Computed values

Calculations on a Sb-for-Mo substitution (Sb_Mo) (site 1 of 3) in trigonal WMo3S4Se4 (space group P3m1, #156) (1/9 substitution) with PBE+D3(BJ) yield a substitution energy E_sub of 4.74 eV. With vdW-DF-C09, we obtain for a Pb-for-Al substitution (Pb_Al) in monoclinic MoAlB (space group C2/c, #15) (1/10 substitution) (remark: doubtful: it includes the strain energy of another functional's geometry) a substitution energy E_sub of 3.34 eV. Calculations on a Lu-for-Ca substitution (Lu_Ca) in cotunnite-type calcium dihydride (space group Pnma, #62) (1/8 substitution) with DFT-PBEsol yield a substitution energy E_sub of 0.53 eV. Calculations on Te substituting for Se (site 3 of 4) in MgZn4SSe4 (space group Cm) (1 in 12) with SevenNet-0 (machine-learned potential) yield a substitution energy E_sub of 0.94 eV. Calculations on an I-for-Se substitution (I_Se) in monoclinic manganese monoselenide (space group C2/m, #12) (doped at 1 in 18, biaxially strained by +2% in the (11-20) plane) with BLYP (remark: doubtful: it includes the strain energy of another functional's geometry) yield a substitution energy E_sub of 1.94 eV. Calculations on a Sn-for-Ti substitution (Sn_Ti) in rhombohedral La2TiBiO6 (space group R3, #146) (1/4 substitution) with DFT-r2SCAN (remark: doubtful: it includes the strain energy of another functional's geometry) yield a substitution energy E_sub of 4.80 eV. Calculations on Cu substituting for Ge in Co3NiGeSi3 (space group R3) (1 in 4) with r2SCAN+SOC (remark: doubtful: it includes the strain energy of another functional's geometry) yield a substitution energy E_sub of -0.36 eV. Calculations on a Fe-for-Ti substitution (Fe_Ti) in cubic Ba2SnTiO6 (space group Fm-3m, #225) (1/4 substitution) with DFT-PBE yield a substitution energy E_sub of 6.69 eV. Calculations on a Ga-for-Ge substitution (Ga_Ge) (site 2 of 2) in monoclinic Zr3Ge3N8 (space group C2, #5) (1/6 substitution) with DFT-PBEsol yield a substitution energy E_sub of 0.60 eV. With DFT-r2SCAN, we obtain for an In-for-Si substitution (In_Si) in B20 cobalt monosilicide (space group P2_13, #198) (1/16 substitution) (remark: doubtful: it includes the strain energy of another functional's geometry) a substitution energy E_sub of 2.69 eV. With DFT-PBEsol, we obtain for a Sn-for-Al substitution (Sn_Al) (site 2 of 2) in trigonal In2AlN3 (space group P3m1, #156) (1/6 substitution) a substitution energy E_sub of 2.84 eV. With DFT-r2SCAN, we obtain for a La-for-Th substitution (La_Th) in cubic ThPdSn (space group F-43m, #216) (1/8 substitution) a substitution energy E_sub of 0.21 eV.